Simulation summary

## gaseous Fe(CO)3(PH3)⁻, doublet, anion of: tricarbonyl(phosphine)iron
ωB97X-D3(BJ) results
largest C-Fe-P angle: 116 degrees